Simulation summary

compound  space group  functional  result
AgLi3S2 (121) surface  Ibam  r²SCAN  surface energy 0.43 J/m²
HfIn (110) surface  P4/mmm  r²SCAN  surface energy 1.38 J/m²
N2Ti4Zn  Cmcm  r²SCAN  volume 12.3 Å³ per atom
Ag3Au2Ba3  P-62m  r²SCAN  calculated band gap 0.00 eV